DFT-PBE predicts that a sheet of Ga4Te3S has a ΔE_mix vs. isostructural 2D GaS and 2D GaTe of 32.31 meV atom⁻¹.

PBE+D3 predicts that a sheet of Ga3Te2S (remark: doubtful: it includes the strain energy of another functional's geometry) has a ΔE_mix vs. isostructural 2D GaS and 2D GaTe of 11.81 meV atom⁻¹.